Calculated properties

GaAl2P3 (No. 156), under an applied pressure of 1 GPa; GFN1-xTB (tight binding); V/N 21.4 Å³ per atom
ZnTl2SiP4 (No. 121); r²SCAN; V/N 22.9 Å³ per atom
Au2SnInSb (No. 156); r²SCAN; V/N 24.5 Å³ per atom
Mo4Pt3Rh (No. 35); PET-OMat-S (machine-learned potential); V/N 15.2 Å³ per atom